Computed values

Task: estimate the PBEsol result for a (010)-oriented surface of Au₃LaGe (space group Cm) (thickness t = 13.0 Å).
Answer: density of states within about 0.2 eV of the Fermi level 0.465 states/eV per atom

Task: estimate the PBEsol result for the (11-20) surface of Zr4CSb2As (space group P-3m1) (5.4 Å film).
Answer: density of states within about 0.2 eV of the Fermi level 0.557 states/eV per atom

Task: estimate the HSEsol+SOC result for a (11-20)-oriented surface of Zn₂Ag₂CaBa (space group P-3m1) (thickness t = 9.3 Å).
Answer: density of states within about 0.2 eV of the Fermi level 0.487 states/eV per atom

Task: estimate the PBEsol result for a (100)-oriented film of Al₄YMg (t_film ≈ 9 Å, surface ∥ parent {11-20}_hex).
Answer: density of states within about 0.2 eV of the Fermi level 0.500 states/eV per atom